Calculated properties

When the reaction H* + H* → H2(g) (recombinative desorption) at two neighbouring top atoms (Si-H and Si-H) on H-covered 4H-SiC(0001) (0.98 nm² cell) is calculated with rev-vdW-DF2//r2SCAN+rVV10 (remark: not checked against measurements; a structure isn't fully relaxed; its electronic state is in doubt), the energy of reaction to the adsorbed products (desorption not included) is 3.09 eV and the energy required to desorb the gaseous product is 0.04 eV.
When the reaction pyrrole → C4H4N* + H* (by C-H scission) on clean W(110) surface (1.13 nm² cell) is calculated with RPBE//r2SCAN+rVV10 (remark: not checked against measurements), the reaction energy before product desorption, relative to the separated reactants is -1.22 eV.